formula; case; method; remark; segregation energy from the film's middle (negative if favorable) [eV per Ba]
free-standing rutile (P42/mnm) TiO2(110) slab with 6 cation layers; 2x1 cell, bare film, Ba-doped at 1 Ti sites with 1 O vacancy, cell area 38 Å², dopants in the 2nd cation layer; PBEsol on r2SCAN+rVV10 geometries; the same calculation in r2SCAN+rVV10 missed its lab check; -0.729